Calculated properties

Compound & Space group & Theory & Result \\
\hline
Sc$_{2}$RhH$_{2}$ & I4/mmm, no. 139 & r²SCAN+rVV10 & density 5.44 g/cm3; E$_{compound}$ − E$_{competing}$ phases 54 meV atom⁻¹; cohesive energy per atom 4.62 eV/atom; density of states at the Fermi level 0.24 per eV per atom \\
K$_{2}$CuSb & Cmcm, no. 63 & r²SCAN+rVV10 & lowest zone-center optical phonon frequency -15 cm^-1; maximum zone-center phonon frequency with LO-TO splitting 253 cm^-1 \\
Ba$_{2}$PdP$_{3}$ & P2$_{1}$/c, no. 14 & r²SCAN+rVV10 & net magnetization 0.00 μB per atom \\
monoclinic lead sulfocyanate & C2/c, monoclinic & DFT-r2SCAN & high-frequency relative permittivity 4.97; lowest zone-center optical phonon frequency 31 cm^-1; maximum zone-center phonon frequency with LO-TO splitting 2107 cm^-1 \\
ScIr$_{3}$B & Pm-3m, no. 221 & DFT-r2SCAN & net magnetization 0.00 μB per atom \\
2H-MoSeS & P63mc & a calculation of masses (PBEsol's bands fitted to HSE06's, with spin-orbit coupling) & assured electron density-of-states effective mass (HSE06) 1.94 m0 \\
CuHgAlSe$_{3}$ & Cm, no. 8 & a calculation of effective masses (r²SCAN on HSE06's structure, without spin-orbit coupling) & lowest hole effective mass in any crystal direction 0.25 m0; m$_{h}$* along the heaviest direction 26.62 m0; splitting between the top two valence bands at the VBM 0.37 eV; minimum energy separation to the next conduction band for states near the CBM 1.92 eV; closest approach in energy of the top valence band to the next lower band around the VBM 0.30 eV; direction-averaged effective mass of electrons or holes, whichever is heavier (r2SCAN) 0.65 m0 \\
LaBr$_{2}$ & I4/mmm, no. 139 & DFT-r2SCAN & r2SCAN square-wire resistivity ρ (w = 8 nm, T = 300 K) 44.4 micro-ohm cm \\